Simulation summary

Compound; Space group; Method; Remark; Formation energy from the elements [eV atom⁻¹]
Cu2InGaO4; P-6m2; MS0; doubtful: it includes the strain energy of another functional's geometry; -1.27
CaCu2Zn2; I4/mmm; r2SCAN+SOC; -; -0.16
Ga2AsBi; I-42d; PET-MAD-S 1.6 (machine-learned potential); -; -0.20
In2PBi; I-42d; GGA-PBEsol; -; -0.04